Relaxed structures from a DFT study of Si3H8 adsorbed on Si-terminated C54-TiSi2(111) precovered with 1.7 C6H6 per nm²

They can include metastable forms and reference structures, such as a clean host or a free molecule. Learned potentials proposed many of the starting structures, and made any amorphous part.

A slab (C18H26Si67Ti32), relaxed in rev-vdW-DF2 with the first 40 atoms held:
143
Lattice="13.9682 0 0 -5.9337 13.0041 0 0 0 25" pbc="T T F"
Si 10.981 0.555 6
Si 1.509 2.181 6
Si 6.006 3.806 6
Si 10.502 5.432 6
Si 1.03 7.057 6
Si 5.526 8.683 6
Si -3.946 10.308 6
Si 0.551 11.934 6
Si 8.08 1.548 6.934
Si -1.392 3.174 6.934
Si 3.104 4.799 6.934
Si 7.601 6.425 6.934
Si -1.871 8.05 6.934
Si 2.625 9.676 6.934
Si 7.122 11.301 6.934
Si -2.35 12.927 6.934
Ti 13.449 0.798 7.256
Ti 3.977 2.423 7.256
Ti 8.473 4.049 7.256
Ti -0.999 5.674 7.256
Ti 3.498 7.3 7.256
Ti 7.994 8.925 7.256
Ti -1.478 10.551 7.256
Ti 3.019 12.176 7.256
Ti 6.051 0.165 8.19
Ti 10.548 1.791 8.19
Ti 1.076 3.416 8.19
Ti 5.572 5.042 8.19
Ti 10.068 6.667 8.19
Ti 0.597 8.293 8.19
Ti 5.093 9.918 8.19
Ti -4.379 11.544 8.19
Si 1.948 1.04 8.512
Si 6.445 2.666 8.512
Si 10.941 4.291 8.512
Si 1.469 5.917 8.512
Si 5.965 7.542 8.512
Si -3.506 9.168 8.512
Si 0.99 10.793 8.512
Si 5.486 12.419 8.512
Si 12.991 2.094 9.45
Si 3.529 3.703 9.45
Si 3.069 8.589 9.441
Si 7.537 10.223 9.449
Si -1.941 11.875 9.445
Si 8.5 0.456 9.454
Si 8.032 5.332 9.459
Si -1.453 6.992 9.469
Si 4.348 1.304 9.745
Si 8.832 2.922 9.737
Si 3.865 6.161 9.728
Si 8.345 7.805 9.733
Si -1.131 9.467 9.721
Si 3.37 11.053 9.729
Si 7.87 12.687 9.74
Si -0.635 4.566 9.754
Si 10.903 0.672 10.545
Si 1.438 2.282 10.527
Si 5.934 3.914 10.548
Si 10.466 5.585 10.518
Si 1.062 7.157 10.511
Si 5.462 8.8 10.529
Si -4.024 10.411 10.495
Si 0.474 12.032 10.551
Ti 6.806 1.522 11.14
Ti 11.302 3.165 11.136
Ti 1.864 4.76 11.139
Ti 6.32 6.412 11.121
Ti 1.399 9.659 11.13
Ti 5.821 11.288 11.104
Ti -3.632 12.888 11.175
Ti -3.143 8.082 11.314
Ti 13.329 0.975 11.877
Ti 3.884 2.554 11.905
Ti 8.371 4.19 11.904
Ti 3.488 7.447 11.875
Ti 7.891 9.107 11.877
Ti 2.95 12.32 11.897
Ti -1.033 5.786 12.02
Si -0.604 8.268 12.029
Ti -1.541 10.614 12.027
Si 9.177 1.852 12.248
Si 8.662 6.737 12.235
Si 4.692 0.21 12.257
Si -0.282 3.454 12.252
Si 4.217 5.092 12.277
Si 3.751 9.984 12.27
Si 8.068 11.675 12.315
Si 10.55 5.273 12.835
Si -3.986 10.479 12.825
Si 11.063 0.493 12.917
Si 1.578 2.077 12.885
Si 6.086 3.692 12.907
Si 1.266 6.913 12.858
Si 5.637 8.614 12.9
Si 0.668 11.85 12.905
H -3.373 7.833 13.165
H -0.789 5.429 13.876
Si -2.318 8.852 13.877
H -1.333 10.216 13.895
Si -1.246 6.802 14.625
H 8.757 4.001 15.296
H 0.019 7.052 15.412
H 3.23 11.089 15.44
H -2.228 6.208 15.611
H 7.179 2.122 15.684
C 9.128 3.051 15.69
H 9.059 8.476 15.748
H 1.753 9.095 15.656
C 3.66 10.113 15.673
H 5.692 10.85 15.713
H 11.182 3.714 15.775
H 4.013 4.308 15.775
H 1.585 4.875 15.831
C 2.832 8.994 15.793
Si -3.701 9.36 15.766
C 5.042 9.979 15.829
H 4.736 1.93 15.933
C 8.24 1.997 15.915
C 3.268 3.516 15.882
C 1.909 3.835 15.913
H -4.145 10.784 15.911
C 3.674 2.182 15.966
C 0.957 2.821 16.025
C 10.488 2.889 15.96
H -0.107 3.072 16.033
H 3.039 0.121 16.133
C 2.722 1.165 16.08
C 1.363 1.484 16.107
C 3.386 7.742 16.073
C 5.596 8.725 16.106
H 0.618 0.688 16.178
H 2.737 6.87 16.168
C 4.766 7.607 16.231
H 6.676 8.62 16.224
C 8.708 0.786 16.426
H 5.201 6.629 16.448
C 10.958 1.675 16.464
H 2.077 12.97 16.61
C 10.067 0.625 16.704
H 12.02 1.545 16.682
H -2.895 9.02 16.985
H 4.499 12.685 17.111

A slab (C18H26Si67Ti32), relaxed in rev-vdW-DF2 with the first 40 atoms held:
143
Lattice="13.9682 0 0 -5.9337 13.0041 0 0 0 25" pbc="T T F"
Si 10.981 0.555 6
Si 1.509 2.181 6
Si 6.006 3.806 6
Si 10.502 5.432 6
Si 1.03 7.057 6
Si 5.526 8.683 6
Si -3.946 10.308 6
Si 0.551 11.934 6
Si 8.08 1.548 6.934
Si -1.392 3.174 6.934
Si 3.104 4.799 6.934
Si 7.601 6.425 6.934
Si -1.871 8.05 6.934
Si 2.625 9.676 6.934
Si 7.122 11.301 6.934
Si -2.35 12.927 6.934
Ti 13.449 0.798 7.256
Ti 3.977 2.423 7.256
Ti 8.473 4.049 7.256
Ti -0.999 5.674 7.256
Ti 3.498 7.3 7.256
Ti 7.994 8.925 7.256
Ti -1.478 10.551 7.256
Ti 3.019 12.176 7.256
Ti 6.051 0.165 8.19
Ti 10.548 1.791 8.19
Ti 1.076 3.416 8.19
Ti 5.572 5.042 8.19
Ti 10.068 6.667 8.19
Ti 0.597 8.293 8.19
Ti 5.093 9.918 8.19
Ti -4.379 11.544 8.19
Si 1.948 1.04 8.512
Si 6.445 2.666 8.512
Si 10.941 4.291 8.512
Si 1.469 5.917 8.512
Si 5.965 7.542 8.512
Si -3.506 9.168 8.512
Si 0.99 10.793 8.512
Si 5.486 12.419 8.512
Si 8.504 0.456 9.451
Si 13 2.082 9.456
Si 3.524 3.724 9.455
Si 8.029 5.331 9.458
Si -1.445 6.959 9.451
Si 3.053 8.585 9.454
Si 7.547 10.205 9.457
Si -1.929 11.838 9.455
Si 4.329 1.312 9.745
Si 8.833 2.919 9.733
Si -0.639 4.548 9.734
Si 3.861 6.179 9.743
Si 8.355 7.795 9.741
Si -1.117 9.423 9.738
Si 3.378 11.045 9.736
Si 7.865 12.672 9.726
Si 10.897 0.668 10.536
Si 1.448 2.3 10.516
Si 5.928 3.914 10.522
Si 10.438 5.546 10.533
Si 0.958 7.171 10.53
Si 5.457 8.793 10.547
Si 0.502 12.045 10.548
Si -4.013 10.414 10.552
Ti 6.825 1.537 11.137
Ti 11.304 3.154 11.129
Ti 6.339 6.403 11.145
Ti -3.13 8.031 11.135
Ti 1.365 9.65 11.135
Ti 5.853 11.286 11.132
Ti -3.622 12.909 11.13
Ti 1.834 4.782 11.152
Ti 13.339 0.929 11.896
Ti 8.435 4.197 11.89
Ti -1.081 5.821 11.885
Ti 3.407 7.451 11.901
Ti 7.912 9.065 11.898
Ti -1.562 10.671 11.899
Ti 2.926 12.316 11.891
Ti 3.91 2.543 12.007
Si 4.723 0.178 12.175
Si 8.237 11.597 12.232
Si 9.188 1.848 12.284
Si -0.319 3.485 12.283
Si 4.205 5.117 12.27
Si 8.718 6.732 12.274
Si -0.763 8.344 12.286
Si 3.73 9.983 12.28
Si 1.531 2.078 12.847
Si 11.053 0.446 12.898
Si 6.141 3.812 12.857
Si 10.606 5.361 12.898
Si 1.115 6.963 12.889
Si 5.619 8.604 12.908
Si -3.852 10.219 12.919
Si 0.646 11.789 12.912
H 4.066 2.505 14.045
H 7.289 1.507 14.823
H 3.344 0.233 14.871
Si 4.098 1.482 15.183
H 7.171 10.627 15.466
H 1.646 4.113 15.648
H 6.935 6.967 15.587
H 9.044 8.285 15.629
H 4.008 4.892 15.746
C 6.812 11.633 15.699
H -5.182 12.511 15.666
C 1.867 5.169 15.819
C 7.886 6.465 15.777
C 9.07 7.206 15.797
H 4.734 11.041 15.754
C 7.718 12.691 15.807
Si 6.319 1.109 15.89
C 3.191 5.608 15.867
H -0.213 5.746 15.91
H -0.296 10.967 15.907
C 5.445 11.864 15.86
H 6.995 4.506 15.969
C 7.921 5.084 15.98
C 0.824 6.087 15.964
C 10.291 6.563 16.013
H -2.75 7.142 16.017
C 10.917 0.151 16.136
C 13.191 0.976 16.086
C 3.473 6.962 16.061
H 4.509 7.305 16.093
H -0.069 1.804 16.168
C 9.142 4.439 16.192
C 10.326 5.179 16.207
C 1.105 7.443 16.164
C 2.431 7.879 16.211
H 2.071 11.408 16.221
H 9.846 0.333 16.255
C 11.824 1.208 16.254
H 3.342 2.219 16.252
H 9.167 3.357 16.338
H 0.289 8.162 16.268
H 11.283 4.677 16.367
H 2.651 8.939 16.354
H 11.462 2.216 16.467
Si 0.693 11.876 16.564
H 6.564 1.998 17.075
H 0.516 11.776 18.046

A slab (C18H26Si67Ti32), relaxed in rev-vdW-DF2 with the first 40 atoms held:
143
Lattice="13.9682 0 0 -5.9337 13.0041 0 0 0 25" pbc="T T F"
Si 10.981 0.555 6
Si 1.509 2.181 6
Si 6.006 3.806 6
Si 10.502 5.432 6
Si 1.03 7.057 6
Si 5.526 8.683 6
Si -3.946 10.308 6
Si 0.551 11.934 6
Si 8.08 1.548 6.934
Si -1.392 3.174 6.934
Si 3.104 4.799 6.934
Si 7.601 6.425 6.934
Si -1.871 8.05 6.934
Si 2.625 9.676 6.934
Si 7.122 11.301 6.934
Si -2.35 12.927 6.934
Ti 13.449 0.798 7.256
Ti 3.977 2.423 7.256
Ti 8.473 4.049 7.256
Ti -0.999 5.674 7.256
Ti 3.498 7.3 7.256
Ti 7.994 8.925 7.256
Ti -1.478 10.551 7.256
Ti 3.019 12.176 7.256
Ti 6.051 0.165 8.19
Ti 10.548 1.791 8.19
Ti 1.076 3.416 8.19
Ti 5.572 5.042 8.19
Ti 10.068 6.667 8.19
Ti 0.597 8.293 8.19
Ti 5.093 9.918 8.19
Ti -4.379 11.544 8.19
Si 1.948 1.04 8.512
Si 6.445 2.666 8.512
Si 10.941 4.291 8.512
Si 1.469 5.917 8.512
Si 5.965 7.542 8.512
Si -3.506 9.168 8.512
Si 0.99 10.793 8.512
Si 5.486 12.419 8.512
Si 12.993 2.094 9.45
Si 3.528 3.705 9.449
Si 3.068 8.59 9.441
Si 7.536 10.224 9.449
Si -1.941 11.876 9.445
Si 8.5 0.455 9.454
Si 8.032 5.331 9.459
Si -1.453 6.992 9.468
Si 4.346 1.306 9.74
Si 8.833 2.922 9.738
Si 3.866 6.161 9.728
Si 8.344 7.805 9.731
Si -1.13 9.469 9.723
Si 3.372 11.052 9.733
Si 7.871 12.687 9.74
Si -0.635 4.566 9.754
Si 10.902 0.673 10.54
Si 1.439 2.284 10.536
Si 5.934 3.915 10.547
Si 10.469 5.584 10.52
Si 1.061 7.158 10.505
Si 5.46 8.801 10.527
Si -4.024 10.413 10.495
Si 0.479 12.032 10.555
Ti 6.806 1.522 11.141
Ti 11.306 3.163 11.136
Ti 1.866 4.763 11.141
Ti 6.319 6.413 11.121
Ti 1.4 9.657 11.133
Ti 5.821 11.29 11.105
Ti -3.632 12.889 11.175
Ti -3.143 8.081 11.306
Ti 13.332 0.975 11.879
Ti 3.888 2.553 11.902
Ti 8.372 4.19 11.904
Ti 3.487 7.447 11.875
Ti 7.89 9.106 11.875
Ti 2.95 12.32 11.902
Ti -1.038 5.784 12.02
Si -0.607 8.267 12.026
Ti -1.545 10.611 12.033
Si 4.7 0.203 12.233
Si 8.663 6.736 12.229
Si 9.178 1.854 12.253
Si -0.275 3.452 12.257
Si 4.219 5.09 12.28
Si 3.749 9.985 12.279
Si 8.07 11.674 12.313
Si 10.547 5.267 12.838
Si 1.26 6.916 12.848
Si -3.99 10.47 12.827
Si 11.065 0.494 12.909
Si 1.589 2.076 12.902
Si 6.089 3.692 12.906
Si 5.636 8.616 12.896
Si 0.669 11.841 12.912
H -3.379 7.814 13.145
H -0.79 5.423 13.874
Si -2.33 8.833 13.872
H -1.346 10.193 13.906
Si -1.252 6.791 14.628
H 8.99 3.951 15.446
H 0.014 7.053 15.407
H -2.557 12.362 15.542
H 5.308 0.92 15.57
H 11.457 3.641 15.569
H -2.224 6.189 15.618
H 1.817 9.073 15.638
H 3.499 10.909 15.633
C 3.215 0.419 15.743
H 9.076 8.235 15.66
Si -3.778 9.231 15.743
C 4.299 1.299 15.755
C 10.788 2.816 15.829
C 9.405 2.989 15.758
C 2.878 8.844 15.771
C 3.82 9.875 15.772
H 1.074 0.212 15.945
H 2.552 6.714 15.909
C 3.292 7.518 15.918
C 5.178 9.578 15.922
H 5.92 10.38 15.906
H -4.372 10.596 15.915
C 1.923 0.9 15.964
H 7.468 2.069 16.012
C 4.093 2.659 15.998
H 4.942 3.347 16.01
C 8.55 1.932 16.078
C 4.648 7.219 16.068
C 5.593 8.249 16.07
C 11.317 1.585 16.224
C 1.717 2.263 16.204
C 2.803 3.142 16.224
H 4.973 6.181 16.173
H 6.654 8.02 16.183
H 12.399 1.445 16.273
H 0.708 2.643 16.378
H 2.641 4.205 16.412
C 9.077 0.704 16.481
C 10.461 0.531 16.557
H 2.474 12.885 16.742
H 4.942 12.578 16.881
H -2.976 8.938 16.978

A slab (C18H26Si67Ti32), relaxed in rev-vdW-DF2 with the first 40 atoms held:
143
Lattice="13.9682 0 0 -5.9337 13.0041 0 0 0 25" pbc="T T F"
Si 10.981 0.555 6
Si 1.509 2.181 6
Si 6.006 3.806 6
Si 10.502 5.432 6
Si 1.03 7.057 6
Si 5.526 8.683 6
Si -3.946 10.308 6
Si 0.551 11.934 6
Si 8.08 1.548 6.934
Si -1.392 3.174 6.934
Si 3.104 4.799 6.934
Si 7.601 6.425 6.934
Si -1.871 8.05 6.934
Si 2.625 9.676 6.934
Si 7.122 11.301 6.934
Si -2.35 12.927 6.934
Ti 13.449 0.798 7.256
Ti 3.977 2.423 7.256
Ti 8.473 4.049 7.256
Ti -0.999 5.674 7.256
Ti 3.498 7.3 7.256
Ti 7.994 8.925 7.256
Ti -1.478 10.551 7.256
Ti 3.019 12.176 7.256
Ti 6.051 0.165 8.19
Ti 10.548 1.791 8.19
Ti 1.076 3.416 8.19
Ti 5.572 5.042 8.19
Ti 10.068 6.667 8.19
Ti 0.597 8.293 8.19
Ti 5.093 9.918 8.19
Ti -4.379 11.544 8.19
Si 1.948 1.04 8.512
Si 6.445 2.666 8.512
Si 10.941 4.291 8.512
Si 1.469 5.917 8.512
Si 5.965 7.542 8.512
Si -3.506 9.168 8.512
Si 0.99 10.793 8.512
Si 5.486 12.419 8.512
Si 8.51 0.456 9.448
Si 12.976 2.099 9.444
Si 3.532 3.73 9.446
Si 8.028 5.334 9.457
Si -1.449 6.963 9.45
Si 3.048 8.583 9.454
Si 7.542 10.214 9.458
Si -1.926 11.835 9.454
Si 4.319 1.312 9.734
Si 8.835 2.922 9.728
Si -0.638 4.557 9.742
Si 3.863 6.18 9.737
Si 8.354 7.801 9.738
Si -1.109 9.423 9.744
Si 3.38 11.045 9.734
Si 7.852 12.694 9.733
Si 10.905 0.671 10.527
Si 1.424 2.311 10.472
Si 5.929 3.909 10.536
Si 10.443 5.545 10.54
Si 0.947 7.172 10.536
Si 5.451 8.792 10.528
Si -3.987 10.412 10.548
Si 0.517 12.031 10.532
Ti 6.834 1.526 11.123
Ti 1.829 4.783 11.141
Ti 6.334 6.406 11.148
Ti -3.127 8.029 11.142
Ti 1.361 9.651 11.141
Ti 5.844 11.281 11.135
Ti -3.635 12.92 11.112
Ti 11.31 3.153 11.151
Ti 8.417 4.187 11.885
Ti -1.085 5.826 11.899
Ti 3.402 7.445 11.89
Ti 7.911 9.043 11.911
Ti -1.559 10.688 11.899
Ti 2.918 12.315 11.886
Ti 13.372 0.903 12
Ti 3.948 2.559 11.985
Si 4.674 0.199 12.202
Si 8.726 6.715 12.243
Si 8.253 11.55 12.155
Si 9.173 1.855 12.289
Si -0.282 3.498 12.289
Si 4.199 5.112 12.261
Si -0.76 8.347 12.282
Si 3.721 9.981 12.286
Si 1.608 2.136 12.769
Si 11.016 0.441 12.869
Si 6.141 3.803 12.887
Si 10.592 5.327 12.901
Si 1.124 6.976 12.898
Si 5.601 8.602 12.884
Si -3.843 10.197 12.915
Si 0.625 11.845 12.906
H 4.404 1.395 13.379
H 13.644 0.202 13.867
Si 3.381 2.784 14.651
H 2.667 4.053 15.046
Si -0.143 0.941 15.216
H -0.836 2.262 15.266
H -3.223 12.717 15.345
H 7.672 6.077 15.42
H 4.654 2.83 15.467
H 9.021 8.159 15.614
H 2.545 12.932 15.615
Si 2.156 1.054 15.735
H 6.54 1.484 15.686
C 7.186 7.021 15.675
H -2.687 7.637 15.673
H -1.988 5.256 15.84
H 5.208 6.155 15.766
C -1.632 7.387 15.801
C 7.942 8.192 15.776
H -0.985 9.449 15.777
C 8.627 0.971 15.903
C 7.54 1.844 15.94
C -1.239 6.049 15.89
C 5.804 7.067 15.863
C -0.677 8.404 15.855
C 0.112 5.726 16.03
C 0.675 8.082 15.994
H 1.424 8.877 16.022
H 13.076 0 16.122
H 0.424 4.68 16.086
C 1.07 6.742 16.079
C 7.319 9.408 16.065
H 7.911 10.323 16.134
H 10.755 0.748 16.203
C 9.905 1.434 16.222
H 2.127 6.485 16.18
C 5.179 8.284 16.15
C 7.73 3.181 16.298
H 6.875 3.859 16.337
H 4.096 8.322 16.287
C 5.936 9.455 16.253
H 5.444 10.406 16.469
C 10.098 2.772 16.571
C 9.009 3.646 16.611
H 11.098 3.13 16.826
H 9.157 4.69 16.897
H 2.22 1.16 17.233

A slab (C18H26Si67Ti32), relaxed in rev-vdW-DF2 with the first 40 atoms held:
143
Lattice="13.9682 0 0 -5.9337 13.0041 0 0 0 25" pbc="T T F"
Si 10.981 0.555 6
Si 1.509 2.181 6
Si 6.006 3.806 6
Si 10.502 5.432 6
Si 1.03 7.057 6
Si 5.526 8.683 6
Si -3.946 10.308 6
Si 0.551 11.934 6
Si 8.08 1.548 6.934
Si -1.392 3.174 6.934
Si 3.104 4.799 6.934
Si 7.601 6.425 6.934
Si -1.871 8.05 6.934
Si 2.625 9.676 6.934
Si 7.122 11.301 6.934
Si -2.35 12.927 6.934
Ti 13.449 0.798 7.256
Ti 3.977 2.423 7.256
Ti 8.473 4.049 7.256
Ti -0.999 5.674 7.256
Ti 3.498 7.3 7.256
Ti 7.994 8.925 7.256
Ti -1.478 10.551 7.256
Ti 3.019 12.176 7.256
Ti 6.051 0.165 8.19
Ti 10.548 1.791 8.19
Ti 1.076 3.416 8.19
Ti 5.572 5.042 8.19
Ti 10.068 6.667 8.19
Ti 0.597 8.293 8.19
Ti 5.093 9.918 8.19
Ti -4.379 11.544 8.19
Si 1.948 1.04 8.512
Si 6.445 2.666 8.512
Si 10.941 4.291 8.512
Si 1.469 5.917 8.512
Si 5.965 7.542 8.512
Si -3.506 9.168 8.512
Si 0.99 10.793 8.512
Si 5.486 12.419 8.512
Si 8.507 0.453 9.458
Si 13.003 2.08 9.457
Si 3.529 3.704 9.456
Si 8.028 5.33 9.456
Si -1.446 6.959 9.455
Si 3.053 8.581 9.456
Si 7.548 10.207 9.457
Si -1.924 11.833 9.455
Si 4.336 1.294 9.742
Si 8.832 2.917 9.735
Si -0.641 4.548 9.733
Si 3.859 6.169 9.738
Si 8.354 7.797 9.741
Si -1.118 9.421 9.736
Si 3.377 11.047 9.736
Si 7.876 12.671 9.738
Si 10.916 0.665 10.549
Si 1.448 2.29 10.549
Si 5.933 3.918 10.528
Si 10.434 5.548 10.536
Si 0.962 7.167 10.541
Si 5.463 8.792 10.538
Si -4.015 10.419 10.533
Si 0.482 12.046 10.541
Ti 6.818 1.53 11.143
Ti 11.313 3.157 11.134
Ti 1.843 4.781 11.137
Ti 6.339 6.4 11.137
Ti -3.133 8.032 11.141
Ti 1.362 9.655 11.131
Ti 5.86 11.28 11.136
Ti -3.612 12.901 11.137
Ti 13.364 0.934 11.899
Ti 3.895 2.564 11.91
Ti 8.393 4.187 11.893
Ti -1.081 5.813 11.903
Ti 3.415 7.44 11.895
Ti 7.915 9.064 11.909
Ti -1.56 10.691 11.895
Ti 2.938 12.315 11.901
Si -0.271 3.467 12.237
Si 4.691 0.223 12.276
Si 9.193 1.849 12.274
Si 4.216 5.101 12.28
Si 8.711 6.722 12.28
Si -0.76 8.352 12.267
Si 3.736 9.976 12.26
Si 8.233 11.598 12.277
Si 11.073 0.452 12.912
Si 1.596 2.062 12.91
Si 6.099 3.722 12.885
Si 10.588 5.328 12.897
Si 1.123 6.966 12.899
Si 5.61 8.577 12.892
Si -3.852 10.222 12.894
Si 0.641 11.837 12.897
H 0.341 9.227 14.977
H 3.733 10.679 15.415
H 12.379 2.438 15.471
H 0.342 4.009 15.498
H 6.172 11.089 15.606
H 7.873 12.904 15.604
C 12.223 3.493 15.711
C -0.663 4.375 15.722
H 5.349 6.57 15.736
H 3.009 5.734 15.767
C 7.226 10.849 15.767
C 8.181 11.868 15.763
C 3.839 5.032 15.876
C 5.154 5.502 15.861
C -4.437 11.561 15.945
H -3.688 12.355 15.927
H 2.562 3.294 16.025
H 10.088 3.277 15.956
C 3.589 3.665 16.015
C 10.937 3.965 15.979
C 6.218 4.606 15.984
H 7.246 4.973 15.959
C -0.864 5.728 16.009
H -0.017 6.417 16.018
H 6.873 8.727 15.965
C 7.62 9.523 15.96
H 0.984 12.937 15.963
C 4.652 2.767 16.135
C 5.967 3.236 16.122
H 3.707 8.346 16.083
C 8.97 9.214 16.142
C -4.042 10.232 16.132
H -1.303 12.154 16.081
H 4.453 1.698 16.229
H 6.798 2.533 16.207
C 10.736 5.319 16.265
C -2.149 6.2 16.282
H 9.278 8.175 16.28
Si 0.824 9.756 16.293
H -2.984 9.993 16.267
Si 3.166 9.704 16.397
H 9.729 5.686 16.478
H -2.303 7.259 16.503
Si 0.074 11.957 16.63
H 0.252 8.882 17.37
H 3.619 10.09 17.769
H 0.048 12.263 18.094

A slab (C18H26Si67Ti32), relaxed in rev-vdW-DF2 with the first 40 atoms held:
143
Lattice="13.9682 0 0 -5.9337 13.0041 0 0 0 25" pbc="T T F"
Si 10.981 0.555 6
Si 1.509 2.181 6
Si 6.006 3.806 6
Si 10.502 5.432 6
Si 1.03 7.057 6
Si 5.526 8.683 6
Si -3.946 10.308 6
Si 0.551 11.934 6
Si 8.08 1.548 6.934
Si -1.392 3.174 6.934
Si 3.104 4.799 6.934
Si 7.601 6.425 6.934
Si -1.871 8.05 6.934
Si 2.625 9.676 6.934
Si 7.122 11.301 6.934
Si -2.35 12.927 6.934
Ti 13.449 0.798 7.256
Ti 3.977 2.423 7.256
Ti 8.473 4.049 7.256
Ti -0.999 5.674 7.256
Ti 3.498 7.3 7.256
Ti 7.994 8.925 7.256
Ti -1.478 10.551 7.256
Ti 3.019 12.176 7.256
Ti 6.051 0.165 8.19
Ti 10.548 1.791 8.19
Ti 1.076 3.416 8.19
Ti 5.572 5.042 8.19
Ti 10.068 6.667 8.19
Ti 0.597 8.293 8.19
Ti 5.093 9.918 8.19
Ti -4.379 11.544 8.19
Si 1.948 1.04 8.512
Si 6.445 2.666 8.512
Si 10.941 4.291 8.512
Si 1.469 5.917 8.512
Si 5.965 7.542 8.512
Si -3.506 9.168 8.512
Si 0.99 10.793 8.512
Si 5.486 12.419 8.512
Si 8.028 5.339 9.446
Si 3.042 8.619 9.437
Si 8.496 0.481 9.452
Si 13.004 2.074 9.459
Si 3.525 3.709 9.452
Si -1.45 6.952 9.454
Si 7.545 10.211 9.453
Si -1.929 11.835 9.452
Si 4.34 1.3 9.735
Si 8.844 2.929 9.744
Si -0.65 4.54 9.73
Si 3.84 6.192 9.733
Si 8.353 7.799 9.726
Si -1.127 9.422 9.72
Si 7.877 12.669 9.74
Si 3.383 11.079 9.753
Si 10.9 0.654 10.527
Si 1.443 2.285 10.54
Si 5.975 3.915 10.519
Si 0.974 7.181 10.522
Si 5.463 8.785 10.524
Si -4.027 10.422 10.534
Si 0.489 12.063 10.514
Si 10.425 5.542 10.551
Ti 11.31 3.149 11.133
Ti 1.816 4.78 11.114
Ti 6.356 6.404 11.135
Ti -3.137 8.038 11.128
Ti 1.345 9.668 11.138
Ti -3.62 12.907 11.134
Ti 6.814 1.536 11.165
Ti 5.869 11.277 11.154
Ti 13.407 0.936 11.894
Ti 3.896 2.556 11.888
Ti 8.379 4.203 11.89
Ti -1.096 5.803 11.898
Ti 7.94 9.067 11.889
Ti -1.581 10.684 11.879
Ti 3.425 7.403 11.992
Ti 2.945 12.304 12.013
Si 4.207 5.052 12.171
Si 3.734 9.941 12.177
Si 4.664 0.223 12.268
Si 9.18 1.875 12.292
Si -0.284 3.469 12.253
Si 8.724 6.727 12.259
Si -0.757 8.353 12.254
Si 8.239 11.601 12.294
Si 0.572 11.814 12.845
Si 11.117 0.58 12.865
Si 1.611 2.118 12.909
Si 6.085 3.723 12.894
Si 10.59 5.325 12.913
Si 1.079 6.921 12.855
Si 5.653 8.613 12.868
Si -3.849 10.211 12.897
H 3.904 6.274 13.389
H 2.783 12.231 13.959
Si 3.218 7.482 14.698
H 5.013 11.244 14.885
Si 3.539 11.428 15.046
H 0.914 9.724 15.142
H -0.551 5 15.447
H 2.464 6.382 15.416
H 4.578 7.438 15.375
H 6.926 0.774 15.547
H 11.437 3.492 15.479
H 8.784 6.764 15.585
H -2.828 7.566 15.619
Si 2.328 9.48 15.584
H 4.74 1.952 15.673
C 12.425 3.102 15.737
C -0.432 3.947 15.712
C 6.894 1.838 15.793
C 8.998 7.819 15.764
C -3.649 8.269 15.784
C 5.666 2.499 15.865
H 6.915 8.368 15.936
H 9.039 2.026 15.954
C 8.079 2.543 16.015
C 0.836 3.443 16.015
H 1.704 4.106 15.99
C 7.948 8.721 15.955
C -3.377 9.624 15.99
H -2.344 9.979 16
H 11.71 1.094 16.098
C 12.579 1.755 16.071
H 3.364 12.452 16.139
C 5.622 3.864 16.17
H 4.662 4.384 16.221
C 8.219 10.076 16.163
C -4.429 10.528 16.18
C 0.99 2.094 16.346
C 8.036 3.905 16.32
H 7.394 10.78 16.296
H -4.211 11.587 16.329
C -0.123 1.251 16.376
C 6.808 4.566 16.397
H 8.964 4.452 16.501
H -0.006 0.199 16.64
H 1.981 1.702 16.588
H 6.77 5.631 16.636
H 2.323 9.419 17.086
